Calculated properties

Crystal, Symmetry, Method, Mean electron effective mass [electron masses]
orthorhombic ScBa2TaO6, Amm2, DFT-PBE, 0.63
orthorhombic Ge3N2O3, Cmc21, DFT-PBE, 0.17